Computed values

compound, symmetry, system, functional, remark, result
Cu7Pd2, P-31m, -, r2SCAN meta-GGA, -, electronic density of states near the Fermi level (within about 0.2 eV) 0.337 states/eV per atom
lead magnesium zinc selenide (PbMg2ZnSe4), "Pm, monoclinic", -, SevenNet-l3i5 (machine-learned potential), -, heat of formation -0.9 eV/atom
C4H8N3O4As, P1, -, rVV10, doubtful, electron effective mass m* 4.70 m_e
wurtzite aluminium phosphide, "P6_3mc, hexagonal", under biaxial strain of -2.25% in the (0001) plane, CHGNet 0.3.0 (machine-learned potential), -, volume per atom 21 Å^3/atom
ScSiTe3, "P-31m, trigonal", -, DFT-LDA, -, computed min. direct gap 0.714 eV
V2CrSi6, C222, "+3% biaxial strain in the (100) plane, other dimensions held", WC, -, electronic density of states near the Fermi level (within about 0.2 eV) 0.631 states/eV per atom
Pb3ZnHg2Te6, Cmmm, -, BLYP, -, electronic density of states near the Fermi level (within about 0.4 eV) 0.354 states/eV per atom
MoSn2S2Se4, P3m1, at 6 GPa, HSE06 hybrid DFT, -, electronic density of states near the Fermi level (within about 0.2 eV) 0.079 states/eV per atom
In7P6Sb, "Cm, monoclinic", -, GW (G0W0 from HSE06), -, computed min. direct gap 0.938 eV
C4H8I4Sn, "P-42_1c, tetragonal", under biaxial strain of +1.5% in the (110) plane, DFT-LDA, -, computed min. direct gap 3.002 eV
Ga2Al5P4As3, "R3m, rhombohedral", -, r2SCAN meta-GGA, -, volume per atom 21 Å^3/atom
Mn4NiGa5 intermetallic, "P4/mmm, tetragonal", with the lattice vectors of Mn4NiAl5, WC, -, electronic density of states near the Fermi level (within about 0.2 eV) 0.498 states/eV per atom; spin polarisation near the Fermi level -22.60 %; highest spin moment of any atom 2.550 μB